Computed values

PBEsol run on CaMg2Bi2 (space group P-3m1), -1.5% uniaxial strain along [0001] (remark: without LO-TO splitting) finished: highest zone-center phonon frequency = 235 cm⁻¹